| compound | space group | case | experimental value | method | result |
|---|---|---|---|---|---|
| hexagonal NiSe | P63/mmc | - | NiSe (phase not stated): formation enthalpy = -74.893 kJ/mol | r2SCAN | formation enthalpy -0.36 eV atom⁻¹ |
| AgHgCdInS4 (1 0 2) surface | I-4 | - | - | r2SCAN+rVV10 | surface energy σ 0.54 J/m² |
| TlCuHfTe3 | Pnma | - | - | HSE06 | calculated electronic band gap 0.64 eV |
| Ru3Sn4Sb3 | Im-3m | - | - | r2SCAN | bulk modulus B_0 126 GPa |
| NbNOF6 | P-1 | (011) surface | - | r2SCAN | surface energy σ 0.14 J/m² |
| RbPrCdS3 | Cmcm | - | - | r2SCAN+rVV10 | V/N 28.4 Å^3/atom |
| Ge3Te2Cl6 | P21/c | - | - | r2SCAN+rVV10 | theoretical density 3.18 g/cm3; formation energy ΔE_cp relative to the most competing phases 48 meV per atom; cohesive energy per atom 3.04 eV atom⁻¹ |
| SrCaNi2H6 | P4/mmm | - | - | r2SCAN | formation enthalpy -0.49 eV atom⁻¹ |